Q: What does the learned potential PET-MAD, at its own relaxed structure and not DFT's give for Ca2PH2 (P-3m1)?
A: The MLIP-relaxed volume is 17.64 Å³ per atom, the ML-potential energy of formation for structures optimised with the same potential is -0.727 eV per atom and the machine-learned force field energy above the hull of competing phases at MLFF-optimised geometries is 186 meV/atom.